First-principles data

Crystal	Space group	Case	Method	Result
Al1 Ba2 Pt2	No. 166	-	r2SCAN+rVV10	DOS at E_F 0.55 per eV per atom
Al1 Mg4 Pt5	No. 123	-	r2SCAN meta-GGA	elastic tensor component C11 229 GPa; elastic tensor component C12 94.2 GPa; elastic tensor component C13 121 GPa; elastic tensor component C33 182 GPa; elastic tensor component C44 85.0 GPa; elastic tensor component C66 66.4 GPa
La2Ir3AuSi4	P-4m2	193Ir Mössbauer spectrum	r2SCAN meta-GGA	mean isomer shift δ with respect to metallic iridium 0.70 mm/s
RbCmO2	No. 166	-	HSE06 hybrid DFT	theoretical min. direct gap 3.79 eV; theoretical band gap including spin-orbit coupling 3.32 eV